Simulation summary

crystal, space group, theory, remark, result
Cu2P3O10, P21/m, r2SCAN meta-GGA, -, elastic constant (C25) 16.2 GPa
ZnMn3O10, P1, r2SCAN+U+rVV10, -, elastic constant (C24) 0.0 GPa; elastic constant (C25) 1.4 GPa; elastic constant (C26) 0.4 GPa; elastic constant (C34) -0.2 GPa; elastic constant (C35) 2.0 GPa; elastic constant (C36) -1.4 GPa
Hf2Fe7, C2/m, r2SCAN meta-GGA, -, elastic constant (C33) 223 GPa
O₃RuSr, C2/c, r2SCAN meta-GGA, elastically unstable, elastic constant (C66) -16.8 GPa; elastic constant (C35) 1.6 GPa
SnVY, P4/nmm, r2SCAN meta-GGA, elastically unstable, elastic constant (C11) 53.7 GPa; elastic constant (C12) 103 GPa
Mg2MnTi2S6, C2/m, r2SCAN meta-GGA, -, elastic constant (C66) 47.2 GPa; elastic constant (C15) -7.3 GPa; elastic constant (C25) 7.4 GPa; elastic constant (C35) -0.7 GPa
AlCr₂Mn₃, P4/mmm, r2SCAN meta-GGA, elastically unstable, elastic constant (C11) 77.8 GPa
CrMoSc₂, P4mm, r2SCAN meta-GGA, -, elastic constant (C12) 9.7 GPa
SrAg2GaSn, I4mm, r2SCAN meta-GGA, -, elastic constant (C44) 15.5 GPa
N₃Ti₂V₂, C2/m, r2SCAN meta-GGA, -, elastic constant (C25) 6.4 GPa; elastic constant (C35) 10.1 GPa
InMgMnS₄, Imma, r2SCAN meta-GGA, elastically unstable, elastic constant (C66) -18.6 GPa
Ca₂NbO₄, Pbam, r2SCAN meta-GGA, -, elastic constant (C44) 85.1 GPa; elastic constant (C55) 42.0 GPa; elastic constant (C66) 90.9 GPa
AuGa₂NiSr, P4/nmm, r2SCAN meta-GGA, -, elastic constant (C44) 17.7 GPa
S₁₂Sb₅Ta₂, C2/m, r2SCAN+rVV10, -, elastic constant (C25) 0.3 GPa
Fe₂Lu, P6₃/mmc, r2SCAN meta-GGA, -, elastic constant (C33) 132 GPa
BaCa2IrO5, Immm, r2SCAN meta-GGA, -, elastic constant (C44) 73.4 GPa; elastic constant (C55) 71.8 GPa; elastic constant (C66) 39.5 GPa
Ba₂GaGe₄Mg₃, P4̄m2, r2SCAN meta-GGA, -, elastic constant (C66) 23.5 GPa
AuC₃Nb₄, P6₃/mmc, r2SCAN meta-GGA, -, elastic constant (C44) 73.9 GPa
B₂Pd₂Rh₃, C2/m, r2SCAN meta-GGA, -, elastic constant (C15) -0.5 GPa; elastic constant (C25) -4.3 GPa; elastic constant (C35) -10.4 GPa
AlIr₄Sn₃Y₂, P4̄m2, r2SCAN meta-GGA, -, elastic constant (C44) 13.8 GPa
IrMg₃Zn₂, P2/m, r2SCAN meta-GGA, -, elastic constant (C15) -0.7 GPa
Sr2PtAl7, P-4m2, r2SCAN meta-GGA, -, elastic constant (C44) 13.5 GPa
CoFeMgO₄, P4₁22, r2SCAN+U, -, elastic constant (C11) 317 GPa; elastic constant (C12) 116 GPa; elastic constant (C13) 151 GPa; elastic constant (C33) 272 GPa; elastic constant (C44) 102 GPa; elastic constant (C66) 67.3 GPa
Ir₂Nd₂O₇ pyrochlore, -, r2SCAN meta-GGA, -, elastic constant (C11) 308 GPa; elastic constant (C12) 160 GPa; elastic constant (C44) 90.1 GPa
Al₂Mo₂V₅, P1̄, r2SCAN meta-GGA, -, elastic constant (C14) 2.7 GPa; elastic constant (C16) 2.4 GPa
Ba₂In₃Sr, Cmmm, r2SCAN meta-GGA, -, elastic constant (C33) 41.4 GPa
AuLa₆RhRu₂, R3, r2SCAN meta-GGA, -, elastic constant (C33) 54.6 GPa
CoNiTi₄, F4̄3m, r2SCAN meta-GGA, -, elastic constant (C44) 37.1 GPa
Sr4CoIr3O12, P-1, r2SCAN+U, -, elastic constant (C66) 61.8 GPa; elastic constant (C16) -0.3 GPa
Hf7P4, C2/m, r2SCAN meta-GGA, -, elastic constant (C15) -2.6 GPa; elastic constant (C35) -2.7 GPa
AgMnSe₄Sn, Imma, r2SCAN meta-GGA, -, elastic constant (C66) 3.7 GPa
AuPtZr₄, P4/mcc, r2SCAN meta-GGA, -, elastic constant (C66) 3.2 GPa